Computed values

crystal	case	method	remark	transition-state energy relative to that on the clean surface, both referenced to the gas phase [eV]
splitting of surface-bound HCOOH into surface-bound HCOO and one hydrogen adatom on rhodium (111) precovered with methylcyclopentadienyl at an areal density of 1.9 nm⁻²	1.57 nm² cell	optB88-vdW//rev-vdW-DF2	the same calculation in rev-vdW-DF2 missed its lab check on clean surfaces' barriers; the clean surface's cell may differ in width	-0.14